Simulation summary

DFT-r2SCAN predicts that hcp iridium (P63/mmc, no. 194) (+3.6% biaxial strain in the (11-20) plane, other dimensions held) (remark: without LO-TO splitting) has a highest zone-center phonon frequency of 147 cm-1.